r2SCAN+rVV10 with HSE06 band edges gives TmOI(001) (P4/nmm)/Ba$_3$Nb$_2$O$_8$(01$\bar{1}$2) (R$\bar{3}$m) (remark: 4f levels left out) a valence offset (film less substrate) of 0.18 eV and a conduction offset (film less substrate) of -2.00 eV.